First-principles data

1. hydrogen-terminated Si(001)-2×1 surface, reaction GaCH3(g) + H* → GaH(CH3)* (insertion in a surface bond) at a surface Si atom, cell area 2.36 nm²: RPBE//r²SCAN+rVV10 (remark: not checked against measurements) initial-state adsorption energy ΔE_ads (negative if energetically favourable) -0.04 eV, ΔE from reactants at infinite separation to product -0.70 eV